Task: estimate the Boltzmann equation in PBEsol result for AsSe3Tl3 (space group No. 160) (temperature: 300).
Answer: mean width of the phonons, as a share of their frequency, at 300 K by the Boltzmann equation in PBEsol 19.77 %

Task: estimate the AMSET without the carriers' screening of phonons (r2SCAN's bands fitted to HSE06's, with spin-orbit coupling) result for O3PbSn (space group No. 148).
Answer: mobility of holes at 900 K by AMSET 1 cm²/(V s), peak power factor with holes at 900 K by AMSET 7.0 μW/(cm K²), Seebeck coefficient with 10¹⁹ holes per cm³ at 900 K by AMSET 580 μV/K, peak figure of merit with holes at 900 K for an assumed lattice 0.52, mobility of holes at 900 K by AMSET along the second-best axis 2 cm²/(V s) and rate at which polar phonons scatter holes in the pure crystal at 900 K 718.4 per ps

Q: What does r²SCAN give for LaYZnAl3 (space group R3m)?
A: The volume is 20.9 Å³/atom.

Q: What does r2SCAN, intrinsic part, bands filled at 300 K give for LaMgGa (space group P-62m)?
A: The spin Hall conductivity in r2SCAN with the spin along its own flow is 21 ħ/e S/cm and the spin Hall conductivity in r2SCAN is -6 ħ/e S/cm.